transition-state theory on rev-vdW-DF2//r2SCAN+rVV10 gives the reaction MoO2(acac)2 → C10H13MoO6* + H* (by C-H scission; MoO2(acac)2 = bis(acetylacetonato)dioxomolybdenum) at a full inhibitor layer of (dimethylamino)trimethylsilane (bound by SiMe3(NMe2) → SiC5H14N* + ½ H2; 2.0 per nm²), less one molecule per cell, on bare W(110) (1.48 nm² cell, gas at 10 Pa) (remark: not checked against measurements; with estimated vibrations) an Arrhenius activation energy referenced to the adsorbed state at 250 °C of 0.24 eV, a log10[k(250 °C)/s⁻¹] for the adsorbed precursor state reacting of 10.8, a log10(k_rev/s⁻¹) at 250 °C of 5.8 and a log10 of the reactive sticking probability at 250 °C of 0.0.

transition-state theory on r2SCAN+rVV10 predicts that the reaction [C4H9S]* + SiH3(NSi2H6) → NSi2H6* + [C4H9S]SiH3 at a full inhibitor layer of butanethiol (bound by BuSH → C4H9S* + ½ H2; 6.1 per nm²), less one molecule per cell, on bare Cu(111) (1.48 nm² cell, gas at 10 Pa) (remark: not checked against measurements; an unconfirmed saddle; other bonds change too; with estimated vibrations) has a log10 of the frequency factor for reaction of the adsorbed molecule in s⁻¹ at 250 °C of 10.0 and a log10[k(250 °C)/s⁻¹] for the adsorbed precursor state reacting of -9.2.

transition-state theory on rev-vdW-DF2//r2SCAN+rVV10 predicts that HfCl4 adsorbed on a full inhibitor layer of 1-octanethiol (bound by OctSH → C8H17S* + ½ H2; 5.7 per nm²), less one molecule per cell, on clean ruthenium (0001) surface (1.57 nm² cell, gas at 10 Pa) (remark: not checked against measurements; it binds more strongly between the inhibitors; rates may be too high at low temperature; the reference layer relaxed to a lower form; with estimated vibrations) has a lg θ_eq for molecular adsorption at 250 °C, with no reactions considered of -10.5.

rev-vdW-DF2//r2SCAN+rVV10 gives the reaction ZrCp(NMe2)3 → C11H22N3Zr* + H* (by C-H scission, with the H going to the surface's N; ZrCp(NMe2)3 = (cyclopentadienyl)tris(dimethylamido)zirconium) on pristine (100) surface of TiN (1.16 nm² cell) (remark: not checked against measurements) an E(adsorbed products) − E(separated reactants), with the surface annealed of -0.88 eV.

transition-state theory on rev-vdW-DF2//r2SCAN+rVV10 gives bis(ethylcyclopentadienyl)ruthenium adsorbed on a full inhibitor layer of butanethiol (bound by BuSH + NH2* → C4H9S* + NH3; 3.4 per nm²) on Si(100)-(2×1), with one NH2 and one H on each dimer, and every NH2 on the same side of the row (1.18 nm² cell, gas at 10 Pa) (remark: not checked against measurements; with estimated vibrations) a lg θ_eq for molecular adsorption at 250 °C, with no reactions considered of -9.2.

transition-state theory on ωB97M-V//r2SCAN+rVV10 gives the reaction O-H* + Hf(NMe2)4 → O-Hf(NMe2)3* + HNMe2 (Hf(NMe2)4 = tetrakis(dimethylamido)hafnium) at a full inhibitor layer of (dimethylamino)dimethyl(3,3,3-trifluoropropyl)silane (bound by SiMe2(C2H4CF3)(NMe2) + H* → SiC5H10F3* + C2H7N; 1.7 per nm²), less one molecule per cell, on amorphous HfO2 film surface with an areal OH density of 6.7/nm² (1.19 nm² cell, gas at 10 Pa) (remark: not checked against measurements; from a constrained structure, not a true saddle; one patch of a glass that a learned potential made; the true top may be higher; with estimated vibrations) a base-10 logarithm of the per-site net rate in s⁻¹ at 150 °C, assuming no competing reactions of 4.1, a base-10 logarithm of the per-site net rate in s⁻¹ at 250 °C, assuming no competing reactions of 3.7 and a base-10 logarithm of the per-site net rate in s⁻¹ at 350 °C, assuming no competing reactions of 2.2.

r2SCAN+rVV10 predicts that the reaction Ru(C6H6)(chd) → Ru(C6H6)* + chd (Ru(C6H6)(chd) = (benzene)(1,3-cyclohexadiene)ruthenium) on hydroxylated monoclinic ZrO2(-111), with 4.5 bridging OH per nm² (1.33 nm² cell) has a Ru-O distance of the bond formed in the reaction, in the product geometry of 2.17 Å.

optB88-vdW//r2SCAN+rVV10 predicts that a full inhibitor layer of aniline (bound by aniline → C6H6N* + ½ H2) on Mo(110), with half a layer of O in threefold hollows (2×1) (1.82 nm² cell, 3.9 molecules per nm²) (remark: r2SCAN+rVV10 missed its lab check on layers' densities and losses) has an average reaction energy per molecule of -1.26 eV.

r2SCAN+rVV10 gives the reaction O-H* + Ru(acac)2(CO)2 → O-Ru(acac)(CO)2* + Hacac (Ru(acac)2(CO)2 = bis(acetylacetonato)dicarbonylruthenium) at a full inhibitor layer of (dimethylamino)trimethylsilane (bound by SiMe3(NMe2) + H* → SiC3H9* + C2H7N; 2.8 per nm²), less one molecule per cell, on amorphous SiO2 with 4.1 OH per nm² (1.45 nm² cell) (remark: not checked against measurements; one patch of a glass that a learned potential made; the slab has a lower form; the top may be a constrained point on the way into the layer) an E_TS relative to the separated reactants of 0.25 eV and a ΔE_TS = E_TS(with inhibitor) − E_TS(without inhibitor), best site on each surface of 0.46 eV.

optB88-vdW//r2SCAN+rVV10 gives the reaction HfCp(NMe2)3 → Hf(NMe2)3* + C5H5* (HfCp(NMe2)3 = (cyclopentadienyl)tris(dimethylamido)hafnium) on pristine (110) surface of NiAl (0.92 nm² cell) (remark: r2SCAN+rVV10 missed its lab check on barriers; a lower path may exist; crowded by its periodic images) a ΔE‡ (from the adsorbed state) of 2.01 eV and an E_TS relative to the separated reactants of 0.55 eV.

transition-state theory on ωB97M-V//r2SCAN+rVV10 gives the reaction [C6H6N]* + HfCl4 → Cl* + [C6H6N]HfCl3 at a full inhibitor layer of aniline (bound by aniline + OH* → C6H6N* + H2O; 3.3 per nm²) on (0001)-oriented hexagonal La2O3 with a hydroxyl-terminated surface carrying 10.0 OH sites per nm² (1.20 nm² cell, gas at 10 Pa) (remark: not checked against measurements; from a constrained structure, not a true saddle; in the adsorbed product the ligand only bridges to the surface; other bonds change too; the constraint may raise the top; the products lie above the transition state; the slab has a lower form; the surface has many forms, and lower ones may exist; with estimated vibrations) a base-10 logarithm of the per-site net rate in s⁻¹ at 150 °C, assuming no competing reactions of 3.5, a base-10 logarithm of the per-site net rate in s⁻¹ at 250 °C, assuming no competing reactions of 3.6 and a base-10 logarithm of the per-site net rate in s⁻¹ at 350 °C, assuming no competing reactions of 3.0.

transition-state theory on rev-vdW-DF2//r2SCAN+rVV10 gives MoO2Cl2 adsorbed on a full inhibitor layer of butanethiol (bound by BuSH → C4H9S* + H*; 4.4 per nm²), less one molecule per cell, on unpassivated (010)-oriented NiSi (Pnma axes, with b the smallest lattice constant) (1.13 nm² cell, gas at 10 Pa) (remark: not checked against measurements; it binds more strongly between the inhibitors; the reference layer relaxed to a lower form; the slab has a lower form; with estimated vibrations) a lg θ_eq for molecular adsorption at 400 °C, with no reactions considered of -9.0.